Calculated properties

Task: estimate the MACE-MPA-0 (machine-learned potential) result for orthorhombic WFeCo2P2 [Pmn21, no. 31].
Answer: lowest optical phonon at the zone centre (negative if imaginary) 89.66 cm⁻¹

Task: estimate the PET-OMat-S (machine-learned potential) result for orthorhombic CoNiB [Ima2, no. 46].
Answer: lowest optical phonon at the zone centre (negative if imaginary) 150.0 cm⁻¹